NaYBi6 (P4/mmm) (-1% biaxial strain in the (001) plane) was studied in PBEsol, where its mean density of states in a window of roughly ±0.2 eV centred on E_F equals 0.480 states/eV per atom and its avg. in-plane stress (+ = tension) equals -0.410 GPa.
Within PBE, nickeline (NiAs) (P63/mmc) is found to have a mean density of states in a window of roughly ±0.2 eV centred on E_F of 0.604 states/eV per atom and an average v_F of 5.231 10⁵ m/s.